Calculated properties

When YTe2 (P4/nmm) is calculated with r²SCAN+rVV10, the formation energy is -1.38 eV per atom.
When a tetragonal Hf₂ON₂(100) slab (I4/mmm) (terminated by Hf₂ON₂ over Hf₂ON₂) is calculated with r2SCAN meta-GGA, the surface energy is 1.26 J/m².
We ran r²SCAN+U on Ta2VO6 (P42/mnm) and found that its nearest neighbours (Ta–O) is 1.97 Å and its nearest neighbours (V–O) is 2.11 Å.
We ran HSE06 hybrid DFT on the Zr_La-Si_La associate in hexagonal lanthana (P-3m1) and found that its net spin moment (charge +2) is 0 μB.
When a CuAl2-type diiron boride(110) slab (terminated by Fe over 2 B and, on the other side, terminated by 2 Fe over Fe) is calculated with r2SCAN meta-GGA, the mean surface energy is 3.05 J/m² and the mean tensile surface stress averaged over directions is 2.1 N/m.
When the (010) surface of Ta3O6N (Cm) (ending in Ta3O6N over Ta3O6N, from the bulk band edges) is calculated with r2SCAN meta-GGA, the electron affinity is 4.51 eV.
We ran r²SCAN+rVV10 with HSE06 band edges on the N_Se defect in monoclinic CdAg₂GeTeSe₃ (Cm) (2a (0.85, 0, 0.71), allowed μ_i giving the lowest defect ΔH_f) and found that its formation energy with Fermi level in mid gap is 2.86 eV.
When delta-gallium(II) selenide (P6₃mc) is calculated with r²SCAN+rVV10 with HSE06 band edges, the p type limit above valence band is -1.09 eV and the n type limit below conduction band is 0.65 eV.
When the N_O-Hf_Al associate in rhombohedral LAO is calculated with r2SCAN meta-GGA, the binding energy (positive if they attract) (Hf_Al(+1) + N_O(+1) → Hf_Al–N_O(+2)) is -0.30 eV and the binding energy (positive if they attract) (Hf_Al(+1) + N_O(-1) → Hf_Al–N_O(0)) is 0.45 eV.
When the v_Na defect in hexagonal monosodium phosphoramidate (P6₃) is calculated with r²SCAN with HSE06 band edges (remark: further charges may be stable), the transition level above valence band (0/-1) is 1.85 eV and the transition level below conduction band (0/-1) is 5.22 eV.
We ran r²SCAN+rVV10 on a triclinic C₂H₅CdN₃O₅S(1-12) slab (P-1) (terminated by O over HO) and found that its surface energy is 0.31 J/m².
When the Oᵢ defect in orthorhombic Bi₂Sr₂O₇ (Imma) (host decomposition products as atomic reservoirs) is calculated with r²SCAN with HSE06 band edges, the formation energy with Fermi level in mid gap is 1.41 eV.